CaIn2I4 [C2/m] was studied in EV93, where its effective mass of electrons equals 0.73 m_e.

Within SOGGA, CdBH5 [C2/c] (-1.5% (001) biaxial strain) is found to have an effective mass of electrons of 0.57 m_e.

Within vdW-DF-cx, Rb2CaPbBr6 [Fm-3m] (on the lattice of Cs2CaPbBr6) is found to have an effective mass of electrons of 0.44 m_e.

Within DFT-r2SCAN, Cd6S5Se [R3m] (external pressure of 1 GPa) is found to have an effective mass of electrons of 0.14 m_e.

AgHf2N3 [P-3m1] (on the lattice of NaHf2N3) was studied in DFT (LDA), where its effective mass of electrons equals 0.89 m_e.

XeCl4 [I4/m] (external pressure of 4 GPa) was studied in HLE17, where its effective mass of electrons equals 0.84 m_e.

CHF3 [P63] (external pressure of 8 GPa) was studied in r2SCAN+D3(BJ) (remark: doubtful: two programs disagree under rVV10), where its effective mass of electrons equals 2.43 m_e.

Within DFT-HSE06, BaOsF6 [R-3] is found to have an effective mass of electrons of 6.11 m_e.

Ruddlesden-Popper strontium orthotitanate (+4.5% uniaxial deformation along [110], cell otherwise fixed) was studied in GLLB-SC (remark: doubtful), where its effective mass of electrons equals 0.83 m_e.

copper(I) dicyanamide (CuC2N3) [Cmcm] (+2% uniaxial deformation along [001], cell otherwise fixed) was studied in HSE06+D3, where its effective mass of electrons equals 0.44 m_e.

Mg3Zn3S4Se2 [P3m1] (+2% uniaxial deformation along [1-100], cell otherwise fixed) was studied in DFT-PBEsol, where its effective mass of electrons equals 0.18 m_e.

Within LAK, ordered Ba2.5Sr0.5Ti2O7 [Amm2] (external pressure of 4.5 GPa) is found to have an effective mass of electrons of 0.70 m_e.